First-principles data

Crystal, Space group, Method, Remark, Result
pyrite-type PtBi2, No. 205, HSE06 with spin–orbit coupling, -, intrinsic electrical conductivity divided by the relaxation time at 300 K 97 ×10¹⁸ per Ω m s; intrinsic electrical conductivity divided by the relaxation time at 600 K 100 ×10¹⁸ per Ω m s; intrinsic electrical conductivity divided by the relaxation time at 900 K 110 ×10¹⁸ per Ω m s
PdPS, Pbcn, HSE06 with spin–orbit coupling, -, "σ_a/τ (undoped, 900 K) 0.00020 ×10¹⁸ per Ω m s; intrinsic electrical conductivity in the b direction divided by the relaxation time at 900 K 0.00033 ×10¹⁸ per Ω m s; intrinsic σ/τ along c at 900 K 0.00049 ×10¹⁸ per Ω m s"
Be2GeSiP4, I-4, HSE06 with spin–orbit coupling, -, "σ_a/τ (undoped, 900 K) 0.00042 ×10¹⁸ per Ω m s; intrinsic σ/τ along c at 900 K 0.00036 ×10¹⁸ per Ω m s"
TaRhGe, No. 62, r²SCAN with spin–orbit coupling, "The undoped crystal's own electrons and holes change the coefficient by 10 μV/K or more up to 10²¹ per cm³ at 300 K, up to 10²¹ at 600 K and up to 10²¹ at 900 K, and the second set's often at heavier doping and lower temperature too. Those values hang on the overlap, and on giving electrons and holes the same relaxation time. HSE06 gives these bands no gap", "σ_a/τ (undoped, 300 K) 39 ×10¹⁸ per Ω m s; σ_a/τ (undoped, 600 K) 42 ×10¹⁸ per Ω m s; σ_a/τ (undoped, 900 K) 44 ×10¹⁸ per Ω m s; intrinsic electrical conductivity in the b direction divided by the relaxation time at 300 K 50 ×10¹⁸ per Ω m s; intrinsic electrical conductivity in the b direction divided by the relaxation time at 600 K 59 ×10¹⁸ per Ω m s; intrinsic electrical conductivity in the b direction divided by the relaxation time at 900 K 67 ×10¹⁸ per Ω m s"